Within r2SCAN+rVV10, Ba<sub>4</sub>GeI<sub>4</sub> in C2/m is found to have an electron density of states mass of 0.59 m_e, an effective density of conduction states at 300 K of 1.1e+19 per cm³, a distance to the next conduction band of 0.68 eV, a hole mass of 2.0 m_e, a hole density of states mass of 4.6 m_e and an effective density of valence states at 300 K of 2.5e+20 per cm³.
Within r²SCAN, Eu<sub>3</sub>Y(PO<sub>4</sub>)<sub>4</sub> in Cm is found to have a volume of 12 Å³ per atom.
Within r2SCAN+rVV10, Y<sub>3</sub>Se<sub>2</sub> in R-3m is found to have a magnetic moment of 0.2 μB per atom.
Within r²SCAN, CaMg<sub>2</sub>Si<sub>2</sub> in I4/mmm is found to have an interband ε2 (3 eV) of 13 and an interband ε2 (5 eV) of 7.5.
Within r2SCAN+rVV10, TlScGeCl6 in P312 is found to have a formation energy of -1.7 eV per atom.
Fr<sub>2</sub>K<sub>5</sub>O<sub>2</sub>Br<sub>3</sub> in I4/mmm was studied in r2SCAN+rVV10, where its electron mass (in the ab plane) equals 0.36 m_e and its electron mass (along c) equals 0.40 m_e.
TlLaI in R-3m was studied in r²SCAN, where its r2SCAN gap without the coupling equals 0.47 eV.
Within r2SCAN+rVV10, GeSb<sub>4</sub>Te<sub>4</sub> in P-3m1 is found to have a reflectance (450 nm) of 78 %, a reflectance (550 nm) of 73 %, a reflectance (633 nm) of 73 % and a reflectance (650 nm) of 74 %.